DFT results

* an intermediate of the gas-phase ligand exchange Sc(Me-amd)Cp2 + BH3 → ScHCp2 + BH2N(C(CH3)(NCH3))(CH3), singlet, with both the old and the new bonds; Me-amd: N,N'-dimethylacetamidinate: ωB97X-D3(BJ) B–N distance (bond formed in the reaction) 1.55 angstrom, Mayer bond order of the B–N bond formed in the reaction 0.79
* intermediate of the gas-phase ligand exchange Sc(Me-amd)3 + BH3 → ScH(Me-amd)2 + BH2N(C(CH3)(NCH3))(CH3), singlet, with both the old and the new bonds; Me-amd: N,N'-dimethylacetamidinate: ωB97X-D3(BJ) B–N distance (bond formed in the reaction) 1.54 angstrom, Mayer bond order of the B–N bond formed in the reaction 0.92